| Crystal | Symmetry | Case | Method | Remark | Highest optical phonon frequency at Γ [1/cm] |
|---|---|---|---|---|---|
| Na2Rb2SeTe | P4mm | - | LDA | without LO-TO splitting | 201 |
| Sn2ZnLa | P4/nmm | cell parameters taken from YZnSn2 | PBEsol | without LO-TO splitting | 201 |
| GaAl2CuLa | I4mm | (001) biaxial strain, ε = +1.5% | r²SCAN | without LO-TO splitting | 286 |
| Li2ThSnSe4 | P2/m | -1% biaxial strain in the (001) plane | PBEsol | without LO-TO splitting | 248 |
| Zr3N2 | R-3m | +2.4% uniaxial deformation along [1-100], cell otherwise fixed | r²SCAN | without LO-TO splitting | 464 |
| Rh3P3I5Br | P31m | - | rVV10 | without LO-TO splitting | 407 |
| Cu2AgI4 | I-4 | - | GFN1-xTB (tight binding) | without LO-TO splitting | 194 |
| Si5Ge3Sn2 | R3m | at p = 1 GPa | PBEsol | without LO-TO splitting | 473 |
| AlCdCuS3 | Cm | - | r²SCAN | without LO-TO splitting | 470 |
| Cd2Pb2S3Te | Cm | under uniaxial strain of +0.8% in the [010] direction | HSE06 | without LO-TO splitting | 238 |
| Cu2PdCa | R3m | - | r²SCAN | without LO-TO splitting | 236 |
| InSbGeS4 | R3m | - | r²SCAN+rVV10 | without LO-TO splitting | 296 |